Calculated properties

| crystal | symmetry | case | method | remark | result |
|---|---|---|---|---|---|
| amorphous InGaZnO$_{4}$ with a low mass density of 5.53 g cm⁻³ | - | Zn atom (bonded to 5 O at 1.95 to 2.30 Å), defect-free quenched configuration #7 | r2SCAN with semicore states | such values missed their lab check; a learned potential made the glass | C_Q (e²qQ/h) of ⁶⁷Zn 25.5 MHz |
| otherwise Cl-covered Si(001)-2×1 | - | reaction SiH2Cl2(g) → SiHCl2* + H* (dissociative adsorption) at the two atoms of one dimer (bare Si and bare Si), 2.36 nm² cell | rev-vdW-DF2//r2SCAN+rVV10 | not checked against measurements | E$_{ads}$ of the unreacted molecule (negative = bound) -0.64 eV; reaction energy relative to the separated reactants -2.10 eV |
| a-HfSiO$_{4}$ | - | one Ar atom | rev-vdW-DF2 on r2SCAN+rVV10 geometries | not checked against measurements; a learned potential made the glass | insertion energy at the most favorable site (from the gas phase, negative when bound, median across 5 cells) -0.17 eV |
| bare α-Al$_{2}$O$_{3}$ (0001) substrate | - | F atom (in F4Mo; bonded to Mo, and to Al of the surface) of reacted MoF6 (split into F4Mo (on Al and O) and 2 × F (on Al)), θ = 0.73 nm⁻² | PBEsol ΔSCF on r2SCAN+rVV10 geometries | not checked against measurements; other products may be lower | ΔE$_{B}$(F 1s) relative to Mo-bonded F in MoF$_{6}$ gas -2.06 eV |
| amorphous Si$_{3}$N$_{4}$ with NH$_{2}$ and NH (rearranged, 3.4 HF adsorbed per nm²) | - | reaction HF(g) → HF(surface, split or whole), cell area 1.16 nm² | rev-vdW-DF2//r2SCAN+rVV10 | not checked against measurements; a rebuilt layer, which a real surface needn't reach; its edge-sharing tetrahedra may be unusually reactive; one patch of a glass that a learned potential made | average reaction energy from zero to this coverage -2.00 eV; mean reaction energy between 1.7 nm⁻² and this coverage -1.41 eV |
| alpha-quartz SiO$_{2}$ | P3$_{2}$21 | B–H defect pair (B$_\text{Si}$–H$_\text{i}$), net spin moment: 1 μB for charge +1, 0 μB for charge 0 | DD-r2SCAN | one vibration describes it poorly; the carrier changes its orbital on the way; such barriers missed their lab check, and real ones can be far lower | E$_{b}$ (Marcus), hole capture, q = 0 0.01 eV |
| HfO$_{2}$ (Pca2₁) | - | (011)-oriented film under -3% epitaxial (biaxial) strain, coherent switching in which polar and spacer layers interchange | HSE06 on r2SCAN+rVV10 geometries | not checked against measurements | polarization switching barrier 55.1 meV per formula unit |
| gas-phase reaction Ti(C5Me5)H3 → Ti(C5Me5)H2 + H | - | - | a collision-limit estimate on ωB97M(2)//PBE0-D3(BJ) | not checked against measurements; a structure keeps a stray imaginary mode | upper bound on log10(k∞/s⁻¹) at 200 °C -8.7; upper bound on log10(k∞/s⁻¹) at 300 °C -3.9; upper bound on log10(k∞/s⁻¹) at 400 °C -0.6 |
| the reaction Ir(MeCp)(chd)* → Ir(cyclo[CH2CHCHCHCHCH])(MeCp)* + H* on Ir(111) precovered with 1.2 (MeCp) per nm² | - | 1.61 nm² cell, chd: 1,3-cyclohexadiene | harmonic transition-state theory on rev-vdW-DF2 | this method missed its lab check on clean surfaces' barriers; any barrier to entering the layer is left out; may be too fast, as any rise to the separated fragments isn't counted | log10 γ (reaction probability per gas-phase collision with the surface, no blocking by the layer, 300 °C) -1.3 |
| cubic ZnTe | F$\bar{4}$3m | 1/2[1$\bar{1}$0](111) slip, shuffle-type slip, interplanar direction extended by 3%, energy counted with the work against the fixed normal stress | DFT (r2SCAN) | not checked against measurements | unstable stacking fault energy γ$_{usf}$ with relaxation only normal to the slip plane 735 mJ/m²; normalized displacement at the GSFE curve maximum, with atoms relaxed only normal to the fault plane 0.5; theoretical shear strength from the maximum slope of the γ-surface slip path, with relaxation only perpendicular to the slip plane 5.73 GPa |
| clean Mo(110) | - | surface Mo atom (bonded to 10 Mo, and to O and Mo of the adsorbate; level with the adsorbate-free surface's top heavy atom) beside reacted MoOCl4 (split into ClMoO (on Mo) and 3 × Cl (on Mo)), θ = 0.89 nm⁻² | r2SCAN+rVV10 | other products may be lower | shortest Mo–Mo bond length 2.63 angstrom; Mo-Mo bond length (max) 3.21 angstrom; surface–adsorbate Mo–O bond length 2.13 angstrom; bond distance r(Mo–Mo) to the adsorbate 2.37 angstrom |
| amorphous indium-gallium oxide (3:1 In:Ga) | - | O atom (of a hydroxyl; neighbours In at 2.21 Å (which has 6 O), In at 2.25 Å (6 O), In at 2.41 Å (7 O); H at 0.973 Å; 0.97 Å from the defect) at interstitial H (charge +1; as a hydroxyl; nearest metals In at 2.7 Å, In at 2.8 Å, In at 2.8 Å, Ga at 3.0 Å and In at 3.2 Å) | r2SCAN ΔSCF | a learned potential made the glass; includes a lasting rearrangement of the glass; without the cell's charged background, about 0.2 eV higher per unit of positive charge | O 1s binding energy relative to the average for oxygen in the defect-free film 1.45 eV |
| [Zn(NH$_{3}$)$_{2}$(OH)(H$_{2}$O)$_{2}$]⁺ cation in water | - | trig. bipyramidal, 2S + 1 = 1 | B3LYP-D4/C-PCM with no outer waters | - | highest harmonic vibrational frequency 3835 cm^-1 |
| dissociation of adsorbed Co(CH$_{2}$CCH$_{2}$) into Co* and CH$_{2}$CCH$_{2}$* on Co(0001) | - | - | RPBE//rev-vdW-DF2 | the program warned about an electronic state | energy barrier for the surface reaction from the adsorbed initial state 0.34 eV |
| one vanadium atom on a free-standing graphene sheet with a 21.8° tilt boundary of 5- and 7-membered carbon rings | - | - | r2SCAN+rVV10 | this method missed its lab check | −ΔE$_{ads}$ at the most stable site, relative to the free atom 1.81 eV; transition-state energy relative to the isolated atom, for passage through the sheet 2.73 eV; adsorption energy at the most stable site relative to bulk V, negative if more stable than the bulk 3.10 eV; relative energy of the pass-through transition state (zero: V atom in its bulk) 7.64 eV; energy relative to an adatom on the pristine sheet at its deepest site -0.73 eV; energy of the penetration transition state referenced to the adatom on the pristine sheet 3.81 eV |
| amorphous Ta2O5 with 4.7 OH per nm² | - | reaction C5H13O2Si* + H2 → C5H14O2Si + H* at a full inhibitor layer of trimethoxy(propyl)silane (bound by Si(nPr)(OMe)3 + H* → SiC5H13O2* + CH4O; 1.6 per nm²), 1.27 nm² cell, gas at 10 Pa | transition-state theory on rev-vdW-DF2//r2SCAN+rVV10 | r2SCAN+rVV10 missed its lab check on layers' densities and losses; one patch of a glass that a learned potential made; the slab has a lower form | Arrhenius activation energy E$_{a}$ with the adsorbed state as initial state, T = 250 °C 2.27 eV; lg(k/s⁻¹) for the reaction starting from the adsorbed state, 250 °C -10.6; log10 of the back-reaction rate constant in s⁻¹ at 250 °C 3.3; activation energy from the local Arrhenius slope for gaseous product desorption at 250 °C 0.95 eV; log10 of the rate coefficient for desorption of the gaseous product in s⁻¹ at 250 °C 10.0; log10 of the reaction probability per surface collision at 250 °C -24.4 |